DFT results

Formula & Space group & Method & Remark & Excess enthalpy over a mechanical mixture of Imma TaVAl and Imma NbVAl [meV/atom] \\
\hline
orthorhombic Ta$_{3}$NbV$_{4}$Al$_{4}$ & Pmm2 & LDA & doubtful: it includes the strain energy of another functional's geometry & 1.424 \\